Computed values

## orthorhombic NiSi in Pnma, free-standing (001) nanofilm (thickness 0.84 nm), 12 atomic layers, both faces Si-terminated and cut 0.59 Å above the next Ni layer, with 5.9 Cl atoms/nm² adsorbed in an ordered layer on the top face
PBEsol on rescaled r²SCAN geometries results
density of states at the Fermi level (per atom of the conductor): 0.416 states/(eV atom)

## tetragonal Al3Ti in I4/mmm, anti-site disordering, D022 structure, long-range order parameter 0.50, where 1 is ordered and 0 random
LDA on PBEsol geometries results
remark: a cell changed shape, which a film might not allow
density of states at the Fermi level: 0.58 states/(eV atom)
energy above the perfect crystal: 0.169 eV/atom